First-principles data

Within r²SCAN shifted to the HSE06 gap, LaGa(PO4)2 in P-3 is found to have a refractive index at 589 nm (across c) of 1.71 and a refractive index at 589 nm (along c) of 1.72.

Within r²SCAN shifted to the HSE06 gap, BaWN<sub>3</sub> in P1 is found to have a refractive index at 589 nm (at 28° from b) of 2.41, a refractive index at 589 nm (at 20° from a) of 2.60 and a refractive index at 589 nm (at 21° from c) of 3.57.

Within r²SCAN+rVV10 shifted to the HSE06 gap, C<sub>14</sub>H<sub>9</sub>BrOS in P2<sub>1</sub> is found to have a refractive index at 589 nm (along b) of 1.90, a refractive index at 589 nm (at 42° from a) of 1.94 and a refractive index at 589 nm (at 41° from c) of 1.99.

Within r²SCAN shifted to the HSE06 gap, ScNbO<sub>4</sub> in C2/m is found to have a refractive index at 589 nm (at 20° from a) of 2.03, a refractive index at 589 nm (along b) of 2.07 and a refractive index at 589 nm (at 37° from c) of 2.09.

KCm(NH<sub>2</sub>)<sub>4</sub> in C2/c was studied in r²SCAN shifted to the HSE06 gap, where its refractive index at 589 nm (at 45° from a) equals 1.70, its refractive index at 589 nm (at 15° from c) equals 1.74 and its refractive index at 589 nm (along b) equals 1.74.

Li<sub>2</sub>AgVSe<sub>4</sub> in I-4 was studied in r²SCAN shifted to the HSE06 gap, where its refractive index at 589 nm (across c) equals 3.96 and its refractive index at 589 nm (along c) equals 4.42.

CoRuF<sub>6</sub> in R-3 was studied in r²SCAN+U shifted to the HSE06 gap, where its refractive index at 589 nm (across c) equals 1.79 and its refractive index at 589 nm (along c) equals 1.81.

CuNi<sub>9</sub>O<sub>10</sub> in P-1 was studied in r²SCAN+U shifted to the HSE06 gap, where its refractive index at 589 nm (at 46° from a) equals 2.18, its refractive index at 589 nm (at 18° from c) equals 2.23 and its refractive index at 589 nm (at 24° from b) equals 2.33.

Within r²SCAN+U shifted to the HSE06 gap, SrLaNiRuO<sub>6</sub> in Pc is found to have a refractive index at 589 nm (at 14° from c) of 2.53, a refractive index at 589 nm (at 21° from a) of 2.54 and a refractive index at 589 nm (along b) of 2.57.

Within r²SCAN+rVV10 shifted to the HSE06 gap, C<sub>14</sub>H<sub>8</sub>Cu<sub>2</sub>N<sub>6</sub>O in C2/c is found to have a refractive index at 589 nm (at 3° from c) of 1.84, a refractive index at 589 nm (nearly perpendicular to the bc plane) of 2.16 and a refractive index at 589 nm (along b) of 2.17.

YInTeSe in R3m was studied in r²SCAN+rVV10 shifted to the HSE06 gap, where its refractive index at 589 nm (across c) equals 3.50 and its refractive index at 589 nm (along c) equals 4.00.

Within r²SCAN+rVV10 shifted to the HSE06 gap, Li<sub>2</sub>TlBiBr<sub>6</sub> in R-3 is found to have a refractive index at 589 nm (across c) of 2.15 and a refractive index at 589 nm (along c) of 2.17.

CsLi<sub>2</sub>As in Pmmn was studied in r²SCAN+rVV10 shifted to the HSE06 gap, where its refractive index at 589 nm (along a) equals 2.62, its refractive index at 589 nm (along b) equals 2.97 and its refractive index at 589 nm (along c) equals 2.98.

BaTiGeO5 in C2/c was studied in r²SCAN shifted to the HSE06 gap, where its refractive index at 589 nm (nearly perpendicular to the bc plane) equals 1.99, its refractive index at 589 nm (along b) equals 2.03 and its refractive index at 589 nm (at 5° from c) equals 2.20.

Sc<sub>2</sub>O<sub>2</sub>Te in I4/mmm was studied in r²SCAN shifted to the HSE06 gap, where its refractive index at 589 nm (across c) equals 3.43 and its refractive index at 589 nm (along c) equals 2.88.

TlPb<sub>2</sub>InF<sub>8</sub> in P2/m was studied in r²SCAN shifted to the HSE06 gap, where its refractive index at 589 nm (at 30° from a) equals 1.78, its refractive index at 589 nm (along b) equals 1.82 and its refractive index at 589 nm (at 37° from c) equals 1.82.

Within r²SCAN+rVV10 shifted to the HSE06 gap, CaGeTe2 in Pm is found to have a refractive index at 589 nm (along b) of 4.52, a refractive index at 589 nm (at 42° from c) of 4.00 and a refractive index at 589 nm (at 44° from a) of 4.42.

Within r²SCAN+U+rVV10 shifted to the HSE06 gap, CsLiFe2Cl6 in P1 is found to have a refractive index at 589 nm (at 42° from b) of 1.68, a refractive index at 589 nm (at 5° from a) of 1.70 and a refractive index at 589 nm (at 15° from c) of 1.71.

ThNAt in P4/nmm was studied in r²SCAN+rVV10 shifted to the HSE06 gap, where its refractive index at 589 nm (across c) equals 2.64 and its refractive index at 589 nm (along c) equals 2.50.

Within r²SCAN shifted to the HSE06 gap, Ba<sub>7</sub>Pt(BO<sub>3</sub>)<sub>6</sub> in R-3 is found to have a refractive index at 589 nm (across c) of 1.85 and a refractive index at 589 nm (along c) of 1.87.

Within r²SCAN+U+rVV10 shifted to the HSE06 gap, K<sub>3</sub>NaCr<sub>2</sub>Br<sub>9</sub> in P-3m1 is found to have a refractive index at 589 nm (across c) of 1.88 and a refractive index at 589 nm (along c) of 1.74.

Sr<sub>2</sub>LaWO<sub>6</sub> in P-1 was studied in r²SCAN+U shifted to the HSE06 gap, where its refractive index at 589 nm (at 31° from b) equals 2.09, its refractive index at 589 nm (at 31° from c) equals 2.11 and its refractive index at 589 nm (nearly perpendicular to the bc plane) equals 2.18.

MgPd<sub>2</sub>F<sub>8</sub> in C2/m was studied in r²SCAN shifted to the HSE06 gap, where its refractive index at 589 nm (perpendicular to the bc plane) equals 1.82, its refractive index at 589 nm (along b) equals 1.84 and its refractive index at 589 nm (along c) equals 2.55.

Within r²SCAN shifted to the HSE06 gap, MgHgS<sub>2</sub> in R-3m is found to have a refractive index at 589 nm (across c) of 2.12 and a refractive index at 589 nm (along c) of 3.02.